Simulation summary

- body-centered cubic Mo(100) deposited on cubic Mg3NF3(100): r2SCAN+rVV10 (remark: this method failed a lab check: work of separation) work per unit area to separate the interface into two free surfaces 1.50 J/m2
- cubic BAs(110) deposited on orthorhombic perovskite BaTiO3(100), coincidence cell 3: r2SCAN+rVV10 work per unit area to separate the interface into two free surfaces 0.750 J/m2, minimum distance across the interface d_min 1.39 Å, potential step due to the interface dipole 0.612 eV
- cubic Yb(110) deposited on body-centered cubic W(110): r2SCAN+rVV10 work per unit area to separate the interface into two free surfaces 2.73 J/m2, minimum distance across the interface d_min 2.74 Å, contact potential difference Φ(film) − Φ(substrate) -2.18 eV
- bilayer Ta2Te: r2SCAN+rVV10 (remark: this method failed a lab check: work of separation) energy per unit area required to separate the layers 0.526 J/m2
- Fm-3m CoO(100) on C2/m Ga2O3(100): r2SCAN+rVV10 work per unit area to separate the interface into two free surfaces 2.06 J/m2, minimum distance across the interface d_min 2.00 Å, potential step due to the interface dipole -0.572 eV
- cubic NiAl(110) deposited on ferroelectric orthorhombic HfO2(110): r2SCAN+rVV10 (remark: this method failed a lab check: work of separation) work per unit area to separate the interface into two free surfaces 1.91 J/m2
- cubic BeS(110) deposited on hexagonal Na3As(10-10), coincidence cell 2: r2SCAN+rVV10 work per unit area to separate the interface into two free surfaces 0.383 J/m2, minimum distance across the interface d_min 2.42 Å, potential step due to the interface dipole 1.67 eV
- tetragonal CuAlSe2(110) deposited on cubic ZnSe(110): r2SCAN+rVV10 work per unit area to separate the interface into two free surfaces 1.11 J/m2, minimum distance across the interface d_min 2.39 Å, potential step due to the interface dipole 0.222 eV
- trigonal Ta2C(01-11) deposited on cubic ZnSe(110): r2SCAN+rVV10 (remark: this method failed a lab check: work of separation) work per unit area to separate the interface into two free surfaces 1.53 J/m2
- Pm-3m CoAl(110) on P63/mmc Er(0001): r2SCAN+rVV10 work per unit area to separate the interface into two free surfaces 3.51 J/m2, minimum distance across the interface d_min 2.60 Å, contact potential difference Φ(film) − Φ(substrate) 1.62 eV
- P6/mmm LaCu2(0001) on Cmcm ZrSi2(021): r2SCAN+rVV10 work per unit area to separate the interface into two free surfaces 2.92 J/m2, minimum distance across the interface d_min 2.23 Å, contact potential difference Φ(film) − Φ(substrate) -0.586 eV
- face-centered cubic Pt(111) deposited on Chevrel-phase Mo3Te4(10-11): r2SCAN+rVV10 work per unit area to separate the interface into two free surfaces 1.81 J/m2, minimum distance across the interface d_min 2.51 Å, contact potential difference Φ(film) − Φ(substrate) 0.784 eV
- hexagonal AuSn(10-10) deposited on hexagonal WC(10-10), coincidence cell 2: r2SCAN+rVV10 work per unit area to separate the interface into two free surfaces 1.91 J/m2, minimum distance across the interface d_min 2.17 Å, contact potential difference Φ(film) − Φ(substrate) -1.06 eV
- Nb(110) on HfC(001) (rock salt structure): r2SCAN+rVV10 reversible work per unit area to separate the interface into two free surfaces 3.28 J/m2, Wad (capped at 2γ_metal) 3.28 J/m2, contact angle θ 71.1 deg, separation between the metal and substrate slabs 1.96 Å
- I-4m2 KGa3(110) on Pnma GeS(100): r2SCAN+rVV10 work per unit area to separate the interface into two free surfaces 0.545 J/m2, minimum distance across the interface d_min 2.68 Å, potential step due to the interface dipole -1.38 eV
- I41/amd Sn(100) on Cmcm ZrSi(010), fit 4: r2SCAN+rVV10 work per unit area to separate the interface into two free surfaces 1.41 J/m2, minimum distance across the interface d_min 2.71 Å, contact potential difference Φ(film) − Φ(substrate) -0.400 eV